According to r2SCAN meta-GGA, Bi1 Te3 (P4/mmm, tetragonal) (remark: without LO-TO splitting) has a highest Γ-point phonon frequency of 140 1/cm.

According to PET-OMat-S (machine-learned potential), Ag2 Ca1 Mg2 (I4/mmm, tetragonal) (remark: without LO-TO splitting) has a highest Γ-point phonon frequency of 257 1/cm.

According to r2SCAN meta-GGA, Ga1 In1 O4 Zn1 (R3m, rhombohedral) (remark: without LO-TO splitting) has a highest Γ-point phonon frequency of 648 1/cm.

At the HSE06 hybrid DFT level, Al3 Ir2 Ni1 Ti3 (P-62m, hexagonal) (+4.5% biaxial strain in (0001), no Poisson relaxation) (remark: without LO-TO splitting) shows a highest Γ-point phonon frequency of 316 1/cm.

According to PET-OMat-S (machine-learned potential), Mo1 Ni2 Ti3 (P4/mmm, tetragonal) (remark: without LO-TO splitting) has a highest Γ-point phonon frequency of 287 1/cm.

At the MACE-MPA-0 (machine-learned potential) level, CrB-type NiB (+6.75% shear, axes [100] and [010]) (remark: without LO-TO splitting) shows a highest Γ-point phonon frequency of 696 1/cm.

At the r2SCAN meta-GGA level, Al4 Ga1 P1 Sb4 (R3m, rhombohedral) ((0001) plane strained biaxially by +1%) (remark: without LO-TO splitting) shows a highest Γ-point phonon frequency of 419 1/cm.

According to EAM (force field), Ag1 Cu5 (P4/mmm, tetragonal) (external pressure of 10 GPa) (remark: without LO-TO splitting) has a highest Γ-point phonon frequency of 288 1/cm.

At the r2SCAN meta-GGA level, Ge1 Mg1 P2 (P-4m2, tetragonal) (-1.5% uniaxial strain parallel to [100]) (remark: without LO-TO splitting) shows a highest Γ-point phonon frequency of 397 1/cm.

According to DFT (PBEsol), TaNbSi3As (Cm) (remark: without LO-TO splitting) has a highest Γ-point phonon frequency of 381 1/cm.

At the vdW-DF-C09 level, Cu2 Pt1 (P-3m1, trigonal) (remark: without LO-TO splitting) shows a highest Γ-point phonon frequency of 260 1/cm.

At the DFT (PBEsol) level, BaCdOS (P63mc) (remark: without LO-TO splitting) shows a highest Γ-point phonon frequency of 511 1/cm.

At the HSE06 hybrid DFT level, MoPt2Zn (P4/mmm) (on the lattice of MoRh2Zn) (remark: without LO-TO splitting) shows a highest Γ-point phonon frequency of 261 1/cm.

At the r2SCAN meta-GGA level, Ir2 O8 Ta1 V1 (Immm, orthorhombic) ((001) plane strained biaxially by -0.5%) (remark: without LO-TO splitting) shows a highest Γ-point phonon frequency of 839 1/cm.

According to HSE06 hybrid DFT, Cs1 Na3 P2 Rb2 (R-3m, rhombohedral) (keeping the CsRb2Na3As2 lattice) (remark: without LO-TO splitting) has a highest Γ-point phonon frequency of 286 1/cm.

According to r2SCAN meta-GGA, Co1 Pd3 (P4/mmm, tetragonal) ((001) plane strained biaxially by +2%) (remark: without LO-TO splitting) has a highest Γ-point phonon frequency of 235 1/cm.

According to HISS, Al2 As1 Ga2 P2 Sb1 (Pmm2, orthorhombic) (remark: without LO-TO splitting) has a highest Γ-point phonon frequency of 428 1/cm.

At the r2SCAN meta-GGA level, Ga1 Ir2 Ni1 (P4/mmm, tetragonal) (remark: without LO-TO splitting) shows a highest Γ-point phonon frequency of 253 1/cm.

According to EAM (force field), NiPt5Fe2 (I4/mmm) (-3.6% biaxial strain in the (001) plane, other dimensions held) (remark: without LO-TO splitting) has a highest Γ-point phonon frequency of 251 1/cm.

At the r2SCAN+D3(BJ) level, C1 Se1 (Pnma, orthorhombic) (remark: without LO-TO splitting) shows a highest Γ-point phonon frequency of 1061 1/cm.

According to r2SCAN meta-GGA, Al1 As5 Ga2 In2 (I-4m2, tetragonal) (remark: without LO-TO splitting) has a highest Γ-point phonon frequency of 366 1/cm.

At the SevenNet-l3i5 (machine-learned potential) level, Nb2 V2 W1 (R-3m, rhombohedral) (remark: without LO-TO splitting) shows a highest Γ-point phonon frequency of 223 1/cm.

According to DFT-LDA, full-Heusler ZrNi2In (remark: without LO-TO splitting) has a highest Γ-point phonon frequency of 206 1/cm.

According to r2SCAN meta-GGA, Al2 Te3 (Cc, monoclinic) (remark: without LO-TO splitting) has a highest Γ-point phonon frequency of 358 1/cm.

At the DFT (PBEsol) level, CuAlSn2O6 (R3) (at 16 GPa) (remark: without LO-TO splitting) shows a highest Γ-point phonon frequency of 724 1/cm.

At the r2SCAN meta-GGA level, MgPbC4N4S4 (I-4) (on the lattice of MgHgC4N4S4) (remark: without LO-TO splitting) shows a highest Γ-point phonon frequency of 2196 1/cm.

At the DFT (PBEsol) level, Cd1 Se5 Zn4 (I-4m2, tetragonal) (remark: without LO-TO splitting) shows a highest Γ-point phonon frequency of 234 1/cm.

At the DFT (PBEsol) level, Al9 Co2 Sr1 (P6/mmm, hexagonal) (remark: without LO-TO splitting) shows a highest Γ-point phonon frequency of 472 1/cm.

According to PET-OMat-S (machine-learned potential), Al1 Cr2 Fe1 (Pmmm, orthorhombic) (+2.4% biaxial strain in (001), no Poisson relaxation) (remark: without LO-TO splitting) has a highest Γ-point phonon frequency of 397 1/cm.

At the r2SCAN meta-GGA level, F1 Na3 Te1 (Pm-3m, cubic) (external pressure of 2 GPa) (remark: without LO-TO splitting) shows a highest Γ-point phonon frequency of 280 1/cm.

At the MACE-MPA-0 (machine-learned potential) level, Ag1 In1 Zr1 (F-43m, cubic) (remark: without LO-TO splitting) shows a highest Γ-point phonon frequency of 156 1/cm.

According to HISS, WMoIrCo (Pmmm) (+1.2% biaxial strain in the (001) plane) (remark: without LO-TO splitting) has a highest Γ-point phonon frequency of 239 1/cm.